Simulation summary

Crystal & System & Method & Remark & Calculated gap of the thin slab with its surface states (before the step) [eV] & Highest occupied level of the slab (before the step, relative to vacuum) [eV] & Lowest unoccupied level of the slab (before the step, relative to vacuum) [eV] \\
\hline
(101) face of α-cristobalite (SiO₂) bearing 4.9 single silanols (≡Si–OH) per square nanometre & reaction In-O-H* + SiCl4 → In-O-SiCl3* + HCl (next cycle's ligand exchange; following O-H* + InMe3 → O-InMe2* + CH4 and then O-InMe2* + H2O → O-InMe(OH)* + CH4 and then O-InMe(OH)* + H2O → O-In(OH)2* + CH4; the grafted In is bonded to one O and one OH of the surface), 1.63 nm² cell & HSE06-D3(BJ)//r2SCAN+rVV10 & the starting surface has a lower form & 6.17 & -8.52 & -2.35 \\